[MACE-MPA-0 (machine-learned potential)] AuRu2Sc3 (P4/mmm, tetragonal), (110)-oriented surface, 9.2 Å thick film: surface energy = 1.51 J/m²
[r2SCAN meta-GGA] Sn3CuRh4La2 (P-4m2, tetragonal), neutral native Sn interstitial, 30-atom supercell: N(E) within ~0.4 eV of E_F = 0.536 states/eV per atom
[WC] PdV5 (C2/m, monoclinic), (010)-oriented surface, 9.1 Å thick film: N(E) within ~0.2 eV of E_F = 1.299 states/eV per atom
[SevenNet-0 (machine-learned potential)] ordered Ba1.5Ca0.5AuO2Cl (Pm, monoclinic): bulk modulus B = 53 GPa
[HSE06 hybrid DFT] ScSbSe2Te, two-dimensional structure (remark: doubtful): ionization energy = 5.14 eV
[BEEF-vdW] Al2AsSb (R-3m), (010) surface, 3.8 Å film (remark: doubtful: it includes the strain energy of another functional's geometry): surface energy = 0.40 J/m²
[HSE06 hybrid DFT] LaYO3 (P-6m2), Sr substituting for La, 1 in 6: calculated largest eigenvalue gap in the neighborhood of the Fermi level = 3.316 eV, calculated ε(lowest unoccupied) − ε(highest occupied) = 0.000 eV
[rev-vdW-DF2] ScGeBiTe4 (R3m), sheet, 1 layer: direction-averaged hole mass m_h (harmonic mean) = 0.410 m0